At the DFT (PBE) level, chalcopyrite CuGaSe2(110) (8.0 Å slab) shows an E_vac − E_CBM of 4.15 eV. In experiments on CuGaSe2 (I-42d), the electron affinity is 4 eV.

At the DFT (PBE) level, ZnTiO3(010) (Pna2_1) (5.1 Å slab) shows an E_vac − E_CBM of 3.53 eV.

At the DFT (PBEsol) level, Ga3AlPAs3(11-20) (R3m) (7.9 Å slab) shows an E_vac − E_CBM of 4.17 eV.

At the HSE06@PBE level, a two-dimensional structure of ZrS2 (P6_3mc) (thickness of 3 layers) (remark: doubtful) shows an E_vac − E_CBM of 4.88 eV.

According to DFT-LDA, In2Al2N3As(010) (Cm) (3.5 Å slab) has an E_vac − E_CBM of 3.66 eV.

At the DFT-LDA level, the (100) surface of AlVO4 (I-4m2) (3.7 Å film) shows an E_vac − E_CBM of 5.38 eV.

According to DFT (PBEsol), neutral S_Sn in a sheet of SnS2 (36-atom host supercell) has an E_vac − E_CBM of 5.26 eV.

According to DFT (PBE), PtSeTe(11-20) (P3m1) (3.9 Å slab) has an E_vac − E_CBM of 4.05 eV.

At the DFT (PBEsol) level, Si4CGe3(010) (Cm) (3.7 Å slab) shows an E_vac − E_CBM of 4.45 eV.

According to PBE+D3(BJ), a sheet of Bi2OS2 (P4/nmm) (2 layers) has an E_vac − E_CBM of 4.36 eV.

According to DFT (PBE), orthorhombic ZnCl2(100) (6.4 Å slab) has an E_vac − E_CBM of 2.97 eV.

At the DFT (PBE) level, NbVO5(100) (Pmn2_1) (9.3 Å slab) shows an E_vac − E_CBM of 5.03 eV.

At the r2SCAN meta-GGA level, Ge(001) (P4_32_12) (film thickness: 7.2 Å, termination: H) shows an E_vac − E_CBM of 3.65 eV.

At the DFT (PBEsol) level, InBP2(11-20) (P3m1) (3.6 Å slab) shows an E_vac − E_CBM of 4.47 eV.

According to DFT (PBE), Cd3Zn2S2Se3(010) (Cm) (4.2 Å slab) has an E_vac − E_CBM of 3.73 eV.

At the r2SCAN meta-GGA level, the (001) surface of Na3SbS4 (I-43m) (10.7 Å film) shows an E_vac − E_CBM of 3.96 eV.